Compound; Space group; Theory; Remark; Result
MoPt2-type VPt2; -; HSE; without LO-TO splitting; highest zone-center phonon 240 cm-1
Ca3La3AlGa2Si3; C2; GGA-PBEsol; -; bulk modulus 56 GPa